Q: What does HSE give for BaFeTeO₆ (P312, No. 149)?
A: The hole effective mass (harmonic mean over directions) is 2.897 m_0 and the maximum local spin moment is 1.974 μ_B.